First-principles data

- bare monoclinic ZrO2(-111), surface Zr atom (bonded to 6 O, and to N of the adsorbate; 0.9 Å below the adsorbate-free surface's top heavy atom; one of 2 alike) beside intact adsorbed Sn(NMe2)4, coverage 0.75 per nm²: HSE06 ΔSCF on r2SCAN+rVV10 geometries (remark: its lab check passed, but had no case like this; less sure, as electrons probably drifted into a level that the hole pulls down; less sure for a transition metal in a compound) EB(Zr 3d5/2) − EB(substrate Zr 3d5/2) -0.23 eV